Formula & Space group & lab value & Theory & E$_{f}$ [eV/atom] \\
\hline
TiO(SO4) & P212121 & TiO(SO4) (phase not stated): formation enthalpy = -1637 kJ/mol (298 K) & r2SCAN & -2.23 \\
Ca4O(PO4)2 & P21 & formation enthalpy = -4760 kJ/mol & r2SCAN & -3.15 \\
Fe$_{6}$Dy$_{3}$Ge$_{5}$ & Immm, no. 71 & - & r2SCAN & -0.42 \\
CdGeN2 & Pna21 & - & r2SCAN+rVV10 & -0.17 \\
NaCd2InTe4 & I-42m & - & r2SCAN+rVV10 & -0.60 \\
SnCd$_{3}$Ba$_{4}$ & R-3m, no. 166 & - & r2SCAN & -0.45 \\
ZrAs$_{2}$ & Pnma, no. 62 & - & r2SCAN & -0.96 \\
Pt$_{3}$CoO$_{6}$ & Cmmm, no. 65 & - & r2SCAN & -0.76 \\
Nb$_{3}$Se$_{2}$ & I4/mmm, no. 139 & - & r2SCAN+rVV10 & -0.72 \\
Os2Al3 & I4/mmm & - & r2SCAN & -0.56 \\
Fe$_{9}$O$_{10}$ & P-1, no. 2 & - & r2SCAN+U & -1.48 \\
CrScMgS$_{4}$ & Imma, no. 74 & - & r2SCAN & -1.64 \\
Sr$_{2}$P$_{2}$Se$_{6}$ & P2$_{1}$/c, no. 14 & - & r2SCAN & -1.14 \\
AlCo$_{3}$Lu$_{2}$ & R-3m, no. 166 & - & r2SCAN & -0.30 \\
Li2BeSiO4 & Pc & - & r2SCAN & -2.83 \\
K2Sr(SO4)2 & R-3m & - & r2SCAN & -2.23 \\